Within rev-vdW-DF2, a V_W[0] center (next to 2 Mo and 6 W) in W8Mo in I4/mmm (27-atom simulation cell) is found to have an electronic DOS in a window of about ±0.4 eV centered on the Fermi energy of 0.555 states/eV per atom.